crystal & case & method & remark & minimum Ir–Ir bond length [angstrom] & upper end of the Ir–Ir bond-length range [angstrom] & Ir–C bond length to the adsorbate [angstrom] & Ir–Co bond length to the adsorbate [angstrom] \\
\hline
bare Ir(111) & surface Ir atom (bonded to 9 Ir, and to 2 C and Co of the adsorbate; 0.2 Å above the adsorbate-free surface's top heavy atom) beside intact adsorbed CoCp2, coverage 0.98 per nm² & r2SCAN+rVV10 & partly dissociated, with a bond stretched by over 18% & 2.70 & 2.86 & 2.34 & 2.61 \\